First-principles data

F_O in low-density a-InGaZnO<sub>4</sub> (4.75 g/cm³), at an O site originally bonded to Ga at 1.80 Å, Zn at 1.91 Å, Zn at 2.10 Å, Fermi level at the conduction band minimum, against ½F2 and ½O2 / r2SCAN meta-GGA (remark: a learned potential made the glass; not checked against measurements; one site in one model; in a larger cell the conduction band may take its electrons) / formation energy (charge -1): 0.69 eV